HSE06 hybrid DFT gives orthorhombic Ba$_{3}$Al$_{2}$P$_{4}$ in #62 a calculated direct band gap of 2.00 eV. r2SCAN+rVV10 gives cubic ordered CdTe$_{0.25}$S$_{0.75}$ in #215 a magnetization M of 0.00 μB per atom. r2SCAN meta-GGA predicts that orthorhombic PtGaSe in #29 has a shear modulus of elasticity of 22 GPa and a Young's modulus of elasticity of 62 GPa. r2SCAN+rVV10 gives the (111) surface of Hf2Zr2O in P4/mmm a surface energy σ of 2.12 J m-2. r2SCAN+rVV10 gives a (10$\bar{1}$0)-oriented surface of hexagonal Rb$_{3}$As (rubidium arsenide) in #194 an IP of 1.88 eV. r2SCAN meta-GGA gives interstitial He in cubic MnCo$_{10}$B$_{3}$ in #225 a binding energy E$_{b}$ of one inserted He atom of -2.02 eV, an excess volume of the cell with one added He atom over the pristine cell of 2.1 Å^3 and a net cell magnetic moment change ΔM for one added He atom of -2.17 Bohr magnetons. r2SCAN+rVV10 predicts that orthorhombic Ca$_{2}$Ga$_{3}$Ge in #25 has a shear modulus of elasticity of 45 GPa and a Young's modulus of elasticity of 106 GPa. r2SCAN meta-GGA predicts that tetragonal Ti$_{3}$Re$_{2}$Al in #123 has a calculated bandgap of 0.00 eV.